At the rev-vdW-DF2//r2SCAN+rVV10 level, the etch step (*O)SiF3 + H(g) → *OH + SiF3(g) (H• breaking the last Si-O back bond, from the O side; once the site has reacted with 2 HF) on α-cristobalite SiO2(101) with 4.9 F per nm² (1.63 nm² cell) (remark: not checked against measurements; a better way to the gas may need less) shows a desorption energy of the gaseous product of 0.46 eV.